DFT results

formula & case & functional & remark & out-of-plane polar displacement of cations relative to anions in cation layer 19 [Å] & out-of-plane polar displacement of cations relative to anions in cation layer 20 [Å] & out-of-plane polar displacement of cations relative to anions in cation layer 21 [Å] \\
\hline
MFM capacitor at 0 V (ferroelectric: tetragonal P4mm BaTiO$_3$ (001), both electrodes: Pt (001)) & 21 cation planes thick, ending in BaO, fcc Pt strained to fit the film, abrupt single-domain model, planes counted from the interface that the polarization points away from & r2SCAN+rVV10 & not checked against measurements & 0.15 & 0.15 & 0.17 \\